DFT results

HSE run on amorphous SiO2 film on amorphous InGaZnO4, In atom (bonded to 5 O at 2.09 to 2.17 Å and 1 F at 2.21 Å; bonded to the added F; 4.4 Å into the amorphous InGaZnO4 from the interface) at an O vacancy with added H and F (charge +2; 2.9 Å into the amorphous InGaZnO4 from the interface) in a stack (remark: one small model of the interface; includes a wider rearrangement of the stack) finished: intrinsic-atomic-orbital (IAO) charge of In (ground state) = 1.24 e